Within DFT (r2SCAN), a Zn atom (bonded to 4 O and 1 H; to 5 O without the defect; 1.92 Å from the defect) at interstitial H (charge -1; as H on metal; nearest metals In at 1.9 Å, Zn at 1.9 Å, Zn at 2.5 Å, In at 3.2 Å and In at 3.3 Å) in amorphous InGaZnO4 generated with a cooling rate of 3 K/ps (remark: not checked against measurements; a learned potential made the glass; usually not the lowest form at this charge; includes a lasting rearrangement of the glass; without the cell's charged background, about 0.2 eV higher per unit of positive charge; with the core hole its sign may differ) is found to have an initial-state Zn 1s core-level shift (CLS) from the mean Zn binding energy in the defect-free film of 0.18 eV and a Zn 1s binding energy shift without final-state effects, relative to the same atom in the absence of the defect of 0.40 eV. Within harmonic transition-state theory on optB88-vdW//rev-vdW-DF2, SiH3SiHSiH3* → SiH3SiH* + SiH3* on the Si-terminated ZrSi2(021) surface (c < a < b) (remark: the same calculation in rev-vdW-DF2 missed its lab check on barriers; an earlier saddle may be higher) is found to have a log10(k1/s⁻¹), forward step, T = 200 °C of 7.2, a log10(k1/s⁻¹), forward step, T = 300 °C of 8.2 and a log10(k1/s⁻¹), forward step, T = 400 °C of 8.9. the splitting of surface-bound SiClN(C(CH3)(NCH(CH3)2))(CH(CH3)2) into surface-bound SiCl and N,N'-diisopropylacetamidinate fragments on the Si-terminated (111) face of NiSi2 (iPr-amd: N,N'-diisopropylacetamidinate) was studied in optB88-vdW//rev-vdW-DF2 (remark: the same calculation in rev-vdW-DF2 missed its lab check; the barrier may be too low, as DFT didn't follow the whole path), where its Ea from the adsorbed reactant equals 0.67 eV. Within DFT (PBEsol), antipolar orthorhombic (Pbca) Hf0.5Zr0.5O2 co-doped with 6.25 cat.% Gd and 6.25 cat.% Ta (zero stress, one Hf14Zr14Gd2Ta2O64 special quasirandom structure (SQS)) (remark: not checked against measurements) is found to have a min(apc, bpc, cpc) of 5.023 Å, a pseudocubic lattice parameter bpc, with apc ≤ bpc ≤ cpc of 5.074 Å and a longest pseudocubic axis of 5.240 Å. chlorine substituting for oxygen in amorphous indium gallium oxide with In:Ga = 3:1 (O site, originally CN = 3 with r(O–Ga) = 1.81, 1.99 Å and r(O–In) = 2.10 Å) was studied in DD-PBE0 (remark: a learned potential made the glass; not checked against measurements; one site in one model), where its reaction energy for filling the oxygen vacancy with ½Cl2 (charge state 0 → +1, Fermi level at the CBM, negative if favorable) equals -0.78 eV and its reaction energy for filling the oxygen vacancy with ½Cl2 (charge state +2 → +1, Fermi level at the CBM, negative if favorable) equals -1.00 eV. A carbon-on-silicon substitution (C_Si) in beta-Si3N4 (charge -1, spin 1/2, about C1 symmetry, nucleus: Si with 4 N at 1.72 to 1.77 Å, 3.0 Å from the atom with the most spin) was studied in DD-PBE0 on HSE06 geometries (remark: this charge is never the stable one), where its N↑ − N↓ in the atom's Voronoi cell equals 0.023 electrons. the gas-phase reaction BiFCl2 → BiCl2 + F was studied in PBE0-D3(BJ) (remark: not checked against measurements), where its DH_298 (bond dissociation enthalpy) equals 391.9 kJ mol⁻¹ and its entropy of reaction at 298 K and 1 bar equals 130 J/(mol K). the orthorhombic Ni2Si (011) surface (Pnma, orthorhombic) (outer planes as cut: Ni2/Si2/Si2/Ni2 at depths of 0.0/0.2/1.1/1.2 Å, axes: 5.0 × 3.7 × 7.0 Å) was studied in RPBE//rev-vdW-DF2 (remark: not checked against measurements), where its surface energy σ (at mid-range chemical potentials) equals 1.81 J m-2. one Al atom on suspended single-layer 1H-MoSe2 with two adjacent Se2 double vacancies, each an empty column (at its landing site) was studied in r2SCAN+rVV10 (remark: this method missed its lab check), where its absolute out-of-plane displacement from the sheet mid-plane equals 1.38 Å. Within scalar-relativistic MP2, a two-atom system of uncharged Rb and Rh in free space (lowest electronic state found, relative to the separated-atom limit) (remark: not checked against measurements) is found to have an interaction energy ΔE_int at 1 Å of 186.0 eV, an interaction energy ΔE_int at 1.1 Å of 114.2 eV, an interaction energy ΔE_int at 1.2 Å of 70.65 eV, an interaction energy ΔE_int at 1.3 Å of 43.56 eV and an interaction energy ΔE_int at 1.4 Å of 26.34 eV. Within rev-vdW-DF2, solid Ru(C5H3BrI)(C5H5) (C5H3BrI has SMILES Brc1c[cH-]cc1I) (molecular crystal, space group P212121, 4 formula units per primitive cell, hypothetical packing copied from the Fe analogue) is found to have a density of 2.717 g cm⁻³, a smallest unit cell dimension of 9.860 Å, a second-largest lattice constant of 10.120 Å, a largest unit cell dimension of 10.682 Å and a Γ-point frequency of the lowest optical branch of 31 cm^-1. θ-CuAl2 (I4/mcm, tetragonal) was studied in RPBE (remark: not checked against measurements), where its (ħω_p,a)² equals 72.8 eV² and its square of the intraband plasma energy along the c axis equals 86.1 eV².